Computed values

hydroxyl-terminated bixbyite In₂O₃(111) with 3.4 bridging OH groups per square nanometer, band of the In-O stretch of O bonded to In and Mo (mixed with the Mo-Cl stretch of Cl bonded to Mo; one mode per cell) at the reacting site after the step O-H* + MoO2Cl2 → O-MoO2Cl* + HCl, 1.8 nm² surface cell by r²SCAN+rVV10 (remark: not checked against measurements; the product may have lower forms) => infrared intensity I_⊥ (per cell, field perpendicular to the surface plane) 8.0 km/mol
the gas-phase silylation Nb(N(CH3)2)5 + Si2H6 → Nb(N(CH3)2)4(SiH3) + SiH3N(CH3)2 by transition-state theory with Eckart tunneling on PBE0-D3(BJ)//ωB97X-D3(BJ) (remark: not checked against measurements) => base-10 logarithm of the limiting high-pressure rate constant k_∞ in cm³ molecule⁻¹ s⁻¹ at 100 °C -32.3, base-10 logarithm of the limiting high-pressure rate constant k_∞ in cm³ molecule⁻¹ s⁻¹ at 200 °C -29.0, base-10 logarithm of the limiting high-pressure rate constant k_∞ in cm³ molecule⁻¹ s⁻¹ at 300 °C -26.9, base-10 logarithm of the limiting high-pressure rate constant k_∞ in cm³ molecule⁻¹ s⁻¹ at 400 °C -25.4
gas-phase reaction Ti(iPr)(OMe)3 → Ti(OMe)3 + iPr by a collision-limit estimate on PBE0-D3(BJ) (remark: not checked against measurements) => log₁₀ of the upper-bound high-pressure-limit rate coefficient in s⁻¹ at 200 °C -1.5, log₁₀ of the upper-bound high-pressure-limit rate coefficient in s⁻¹ at 300 °C 2.3, log₁₀ of the upper-bound high-pressure-limit rate coefficient in s⁻¹ at 400 °C 5.0
oxygen vacancy with 2 incorporated hydrogen atoms near the interface of monoclinic HfO₂(001) on amorphous SiO₂, a-SiO₂ side of interface 1, d = 2.0 Å by HISS (remark: one site in one model; not checked against measurements) => passivation reaction energy (negative if exothermic) exchanging atoms with H2 molecules (Fermi level at mid-gap of monoclinic HfO2) -0.26 eV
a regular C-O bond near the interface of SiO2 on 4H-SiC(1-100), 0.4 Å into the amorphous SiO2 from interface 1, total charge 0, reaction: C-O + H2O → C-OH + H-O by HISS (remark: one path at one site in one model; may include a change elsewhere in the stack; more than one step, with one saddle converged; the products have a lower arrangement; not checked against measurements) => E_TS − E_FS 1.64 eV
hexagonal La₂O₃ in P3̄m1, no. 164, Ge_La-Vac_La, charge -1, spin 1/2, about C1 symmetry, nucleus: La with 7 O at 2.33 to 2.73 Å, 2.59 Å from the atom with the most spin by HSE06 hybrid DFT (remark: this charge is never the stable one) => atomic spin population (Voronoi partitioning) 0.011 electrons, s contribution to the site's PAW-sphere spin magnetisation 0.001 electrons, spin-up minus spin-down p occupation in the atom's PAW sphere 0.009 electrons, integrated d spin density inside the atomic PAW sphere -0.002 electrons, f-orbital spin population in the atom's PAW sphere 0.003 electrons
the (112)[1-10] symmetric tilt grain boundary in C11b MoSi2, pulled along its normal at 0 K with the lateral lattice held, 42-site bicrystal 4.5 Å across at its narrowest with boundaries 14 Å apart, 450 eV cutoff, strain counted from the clean bicrystal's length by r2SCAN meta-GGA (remark: not fully relaxed) => largest inscribed sphere radius at 12% strain, with atoms treated as points 2.7 Å, maximum sideways shift between adjacent atoms at a strain of 12% 0.5 Å
MgAl₂O₄ with an amorphous structure, one H2O molecule by transition-state theory on PBE0-D3(BJ) on r²SCAN+rVV10 geometries (remark: not checked against measurements; a learned potential made the glass; for the intact gas, which may also react with the glass; may be too low, as a cell with no path isn't counted; uncertain by an order of magnitude or more; a real film may be far more permeable; in some cells the gas reacts beyond the saddle) => decadic logarithm of the gas permeability coefficient in mol/(m s Pa), low-concentration limit, 25 °C, median of 2 model cells -53.0, decadic logarithm of the gas permeability coefficient in mol/(m s Pa), low-concentration limit, 200 °C, median of 2 model cells -39.5, decadic logarithm of the gas permeability coefficient in mol/(m s Pa), low-concentration limit, 400 °C, median of 2 model cells -32.7
non-crystalline Ta₂O₅ carrying 4.7 OH per nm² of surface, adsorbed product of the step O-H* + O-AlEt2* → (O)2AlEt* + C2H6 (earlier: AlEt3 monomer binds at O-H and loses Et as C2H6), adsorption density 0.79 nm⁻² by r²SCAN on r²SCAN+rVV10 geometries (remark: one small patch, and a learned potential made the glass; the surface is metastable, as it has a lower form; the product may have lower forms) => adsorbate-induced vacuum level shift relative to the adsorbate-free surface 0.42 eV
monoclinic ZrO₂, Y_Zr-Vac_O, charge 0, spin 1/2, on the O site with 3 Zr at a mean 2.09 Å, about C1 symmetry, nucleus: Zr with 6 O at 2.05 to 2.27 Å, 3.49 Å from the atom with the most spin by HSE06 hybrid DFT (remark: hardly checked against measurements for such a metal; much of the isotropic part may be the PAW potential's error; the isotropic part is numerically unsure by about 3 MHz; the orbital term is left out, and may be large; the isotropic part lacks core polarization) => ⁹¹Zr isotropic hyperfine coupling constant -37.3 MHz
the reaction SiH2I2* → SiHI2* + H* on Si-terminated PtSi(011) (axes b < a < c) precovered with 15.8 Si per nm², 1.58 nm² cell by harmonic transition-state theory on rev-vdW-DF2 (remark: this method missed its lab check on clean surfaces' barriers; the surface itself rearranges; the layer rearranges into a lower form than its reference; an adsorbed state may be short-lived; the search may have missed a lower arrangement of the layer) => log10 of the reverse rate coefficient in s⁻¹ per surface site at 300 °C, for unit coverages of the reacting species -1.6
ZrSi₂ in Cmcm, no. 63, Naᵢ diffusion, c < a < b setting by r2SCAN meta-GGA (remark: not checked against measurements) => diffusion barrier along [001] 1.10 eV, E_m in the (010) plane 1.12 eV, upper bound on the barrier to 3D long-range migration, E_m 3.49 eV, highest saddle-point energy along the Na diffusion path relative to bulk Na 5.37 eV